According to CCSD(T)//ωB97X-D3(BJ), the gas-phase dissociative electron attachment e⁻ + Al(iPr)3 → Al(iPr)2 + iPr⁻ (remark: not checked against measurements) has a 0 K thermochemical limit for the reaction of 3.28 eV.